Computed values

Within HSE06, As1 Ba1 Rb1 [F-43m, cubic] is found to have a theoretical band gap of 1.4 eV. Within r²SCAN, of the electrons alone, Cu3 Na1 Te2 [C2/m, monoclinic] is found to have a refractive index of 3.047. Within vdW-DF-cx, I4 Pb1 Sn1 [P2/m, monoclinic] is found to have a magnetic moment of 0.0 μB per atom. Au1 Ni1 Sr4 [Pmc21, orthorhombic] was studied in r2SCAN, where its share of sunlight that a flat surface absorbs equals 40 %, its plasmonic quality −ε1/ε2 at 633 nm equals 0.71, its reflectance at 633 nm equals 65 %, its transmittance of daylight through a film 10 nm thick equals 42 %, its contrast of the reflectance between polarisations at 633 nm equals 7 points and its ratio of the second-greatest to the greatest of the three principal plasma energies equals 0.93. RbGeBrF3 [Cm] was studied in r2SCAN, where its formation energy equals -2.4 eV per atom. Within r2SCAN, Hf1 N2 Th1 [R-3m, rhombohedral] is found to have a formation energy of -1.8 eV per atom. Ca1 Sb2 Zn1 [I4/mmm, tetragonal] was studied in r²SCAN+rVV10, where its magnetic moment equals 0.0 μB per atom. Br9 Cs3 Sn2 [P3m1, trigonal] was studied in r²SCAN+rVV10 with independent particles and HSE06's gap, where its electronic permittivity by independent particles equals 5.19, its spread of the onset of absorption between polarisations equals 0.02 eV, its limiting solar efficiency of a film 50 nm thick equals 18.2 % and its absorption coefficient at 589 nm equals 11.70 per μm. CHPO [P3m1] was studied in optB86b-vdW, where its volume equals 9 Å³ per atom. RbLiPb2Te3 [R3m] (gap: own, wavelength: 589, thickness: 500) was studied in r²SCAN+rVV10, where its birefringence at 589 nm equals 0.877. Within r2SCAN, Cs2 Sn1 Te5 [I4/mcm, tetragonal] is found to have a volume of 41 Å³ per atom. Br6 Ge1 Sn2 [R-3m, rhombohedral] was studied in r²SCAN+rVV10, where its magnetic moment equals 0.0 μB per atom. Hg8 Mg1 Pt1 [P4/mmm, tetragonal] (no spin) was studied in r2SCAN, where its formation energy equals 0.0 eV per atom. Al1 Cu1 Mg1 [F-43m, cubic] (wavelength: 250, thickness: 10) was studied in PBEsol, for the best-conducting or the mean polarisation, where its energy of the lowest plasmon for the best-conducting or the mean polarisation equals 2.27 eV. Ba1 In8 [P4/mmm, tetragonal] was studied in r2SCAN, where its formation energy equals -0.2 eV per atom. Within r2SCAN, In1 Na1 O2 [P63/mmc, hexagonal] is found to have a density of 5.63 g/cm³, an energy above competing phases of 24 meV/atom and a cohesive energy of 4.15 eV/atom.